First-principles data

r²SCAN+rVV10 predicts that rhombohedral Pb4SnS2Se3 (space group No. 166) (remark: doubtful) has a hole effective mass (harmonic mean over directions) of 0.111 mₑ.
HLE16 gives cubic Cs2ThI6 (space group No. 225) (remark: doubtful) a hole effective mass (harmonic mean over directions) of 1.780 mₑ.
v2-sregTM gives rhombohedral ZnAs2Te (space group No. 160) (+1% equibiaxial strain in (0001)) a hole effective mass (harmonic mean over directions) of 0.263 mₑ.
vdW-DF-C09 predicts that monoclinic ordered GaTe0.25Se0.75 (space group No. 8) (under uniaxial strain of +2.4% in the [010] direction, other dimensions fixed) (remark: doubtful: the differences between the cells may be largely numerical noise or rounding) has a hole effective mass (harmonic mean over directions) of 0.231 mₑ.
rev-vdW-DF2 gives rhombohedral MoH3F3 (space group No. 160) a hole effective mass (harmonic mean over directions) of 1.484 mₑ.
DFT (r2SCAN) gives In3GaP4 (space group Amm2) (+2.25% biaxial strain in the (001) plane, other dimensions held) a hole effective mass (harmonic mean over directions) of 0.170 mₑ, an E(ε) − E(0) of 11.51 meV per atom and a half-trace of the in-plane stress tensor (compression negative) of 3.263 GPa.
DFT-LDA gives B8 magnesium telluride (under uniaxial strain of +1% in the [1-100] direction) a hole effective mass (harmonic mean over directions) of 0.275 mₑ, an E(ε) − E(0) of 0.494 meV per atom and a uniaxial stress σ (positive in tension) of 0.622 GPa.
vdW-DF gives Na2MgHgF6 (space group R3) (R3 order with 77% unlike pairs) (remark: doubtful) a hole effective mass (harmonic mean over directions) of 5.023 mₑ.
rVV10 gives C6H8B2O4 (space group P-1) (+2.4% biaxial strain in the (010) plane, other dimensions held) (remark: doubtful) a hole effective mass (harmonic mean over directions) of 1.817 mₑ.
hybrid DFT (HSE06) gives monoclinic Na4MgSi2Se6 (space group No. 5) (under uniaxial strain of -2% in the [100] direction) (remark: doubtful) a hole effective mass (harmonic mean over directions) of 1.354 mₑ.
DFT (r2SCAN) predicts that C12H16NiO2S8 (space group P-1) (remark: doubtful) has a hole effective mass (harmonic mean over directions) of 1.643 mₑ.
rVV10 predicts that monoclinic SbSe2 (space group No. 12) (-2% equibiaxial strain in (001)) has a hole effective mass (harmonic mean over directions) of 0.232 mₑ, an E(ε) − E(0) of 6.163 meV per atom and a half-trace of the in-plane stress tensor (compression negative) of -1.703 GPa.